Simulation summary

Ge1 Nb2 O7 [C2, No. 5] by r2SCAN -> energy of formation -2.5 eV/atom
Ga1 Ni1 Se8 V3 [R3m, No. 160] by r2SCAN -> volume 21 Å³/atom